[HSE06@PBE] SiO2 (space group I4_1/amd, tetragonal), (100) surface, 7.0 Å thick: ionization potential = 8.6 eV; vs experiment: SiO2 (amorphous): ionisation energy 9.4 eV
[DFT-PBEsol] GaSe, neutral Se vacancy in a sheet, 36-atom cell: ionization potential = 5.5 eV